DFT results

compound & theory & remark & log10 of the upper-bound first-order rate constant (s⁻¹) in the high-pressure limit at 200 °C & log10 of the upper-bound first-order rate constant (s⁻¹) in the high-pressure limit at 300 °C & log10 of the upper-bound first-order rate constant (s⁻¹) in the high-pressure limit at 400 °C \\
\hline
gas-phase reaction WCl3(NMe2)3 → WCl3(NMe2)2 + NMe2 & a collision-limit estimate on ωB97M(2)//PBE0-D3(BJ) & not checked against measurements & -4.3 & 0.0 & 3.0 \\